DFT results

compound	symmetry	system	expt.	functional	remark	result
Zn2Si2SbAs3	C2	(001) surface	-	r²SCAN+rVV10	-	surface energy 0.81 J/m2
La₃AsS₆	Cmc2₁, No. 36	-	-	r²SCAN+rVV10	-	bulk modulus 47 GPa
Ga₄CdAs₄Se	R3m, No. 160	-	-	HSE06+D3	-	calculated band gap 1.36 eV
intermetallic La₄Cu₃Bi₈	P4̄2m, No. 111	-	-	DFT-r2SCAN	-	width of the hyperbolic range of photon energy 0.00 eV; chroma C* 3; lightness L* 73; redness a* 0.00; yellowness b* -3; least plasma energy over polarisations 1.82 eV
LaScB₂O₆	R3̄, No. 148	-	-	r²SCAN with independent particles and HSE06's gap	-	Abbe number 53.2; spread of the onset of absorption between polarisations 0.06 eV; electronic permittivity by independent particles 3.22; limiting solar efficiency of a film 500 nm thick 0.0 %; absorption coefficient at 589 nm 0.00 per μm
TmPO4	I41/amd	-	-	DFT-HSE06	4f levels left out	calculated least direct gap 8.20 eV
thortveitite-type indium pyrosilicate	-	temperature: 300	-	DFT-HSE06	-	lattice thermal conductivity in its best direction at 300 K by the Boltzmann equation in HSE06 10.59 W/(m K); mean lattice thermal conductivity with one isotope of each element at 300 K by the Boltzmann equation in HSE06 8.96 W/(m K); share of the heat-carrying phonons' scattering that is by four-phonon collisions at 300 K by the Boltzmann equation in HSE06 10.7 %; free path beyond which half of the heat is carried at 300 K by the Boltzmann equation in HSE06 50.9 nm; lattice thermal conductivity along a at 300 K by the Boltzmann equation in HSE06 8.30 W/(m K); lattice thermal conductivity along b at 300 K by the Boltzmann equation in HSE06 7.95 W/(m K)
Zn₂Na₂Si₂O₇	Ama2, No. 40	-	-	HSE06, without spin-orbit coupling	-	calculated band gap in the photodiode 5.27 eV
ZnCu₂SiTe₂S₂	C2, No. 5	-	-	DFT-r2SCAN	-	shear modulus 32 GPa; Young's modulus 83 GPa
RbZn₄P₃ (rubidium zinc phosphide)	P4/mmm, No. 123	-	-	perturbation theory (r²SCAN)	-	electronic permittivity, as AMSET was given it 8.6
BaZrN2	P4/nmm	-	-	DFT-HSE06	-	lattice thermal conductivity along a at 300 K by the Boltzmann equation in HSE06 5.67 W/(m K); lattice thermal conductivity along b at 300 K by the Boltzmann equation in HSE06 5.67 W/(m K); lattice thermal conductivity along c at 300 K by the Boltzmann equation in HSE06 2.92 W/(m K); free path beyond which half of the heat is carried at 300 K by the Boltzmann equation in HSE06 6.5 nm; mean lattice thermal conductivity with one isotope of each element at 300 K by the Boltzmann equation in HSE06 4.78 W/(m K); share of the heat-carrying phonons' scattering that is by four-phonon collisions at 300 K by the Boltzmann equation in HSE06 12.8 %
Rb2Pb4O7	P-1	(-221) surface	-	DFT-r2SCAN	-	surface energy 0.50 J/m2
Cr₈O₂₁ (chromium oxide)	P1, No. 1	(011) facet	-	DFT-r2SCAN	-	surface energy 0.36 J/m2
PrNi2Bi2	P4/nmm	(100) surface, no spin	-	r²SCAN+rVV10	-	work function 3.99 eV
Ca₃V₂O₈ (tricalcium divanadate)	Cmce, No. 64	-	-	DFT-HSE06	-	volume 14.0 Å³/atom
YMn₂Ge₂ (yttrium manganese germanide)	I4/mmm, No. 139	-	density 6.63 g/cm³ (ThCr2Si2 type, powder, 293 K, from lattice constants, neutron diffraction)	DFT-r2SCAN	-	density 6.30 g/cm³; cohesive energy 4.26 eV/atom